- Pb<sub>16</sub>MgZn<sub>3</sub>Ti<sub>4</sub>Nb<sub>8</sub>O<sub>48</sub> (Cm): G0W0 with spin-orbit coupling calculated bandgap 3.5 eV
- BiCdO3 (R3): HSE06 calculated bandgap 1.8 eV